Computed values

[HSE06 + one-dimensional multiphonon theory] hafnia (HfO2) (Pca2_1, orthorhombic), substitutional F on the O site (FO), 3-coordinate O site, mean O–Hf bond length 2.10 Å, spin-only moments 0 μB (charge +1) and 1 μB (charge 0) (remark: one charge is never the lowest (negative U); from an extrapolated curve; near or past the s-wave limit, so it only shows fast capture; such values missed their lab check badly, and real capture can be far faster): electron capture cross-section σn at 300 K via direct multiphonon emission, defect charge q = +1 before capture = 1.3e-14 cm², electron capture cross-section σn at 150 K via direct multiphonon emission, defect charge q = +1 before capture = 1e-14 cm², electron capture cross-section σn at 450 K via direct multiphonon emission, defect charge q = +1 before capture = 1.4e-14 cm², electron trapping coefficient at 300 K via direct multiphonon emission, trap charge state +1 prior to capture = 1.1e-07 cm³/s, thermal activation energy of σn near 300 K, electron capture at q = +1 = 0.01 eV